O13 Sc2 Zr5 (space group P1, No. 1) was studied in DFT-r2SCAN, where its largest longitudinal piezoelectric stress coefficient equals 1.62 C/m², its largest longitudinal piezoelectric strain coefficient equals 9.1 pC/N, its largest longitudinal piezoelectric voltage coefficient equals 30.6 mV m/N, its largest piezoelectric shear coefficient equals 11.8 pC/N, its hydrostatic piezoelectric coefficient equals 3.5 pC/N and its largest coupling of a longitudinal thickness vibration equals 3.2 %.